Simulation summary

PbSnS2 in R-3m
functional: r2SCAN
atomic volume: 25 A^3/atom

LiCaPb2 in F-43m
functional: PBEsol
atomic volume: 28 A^3/atom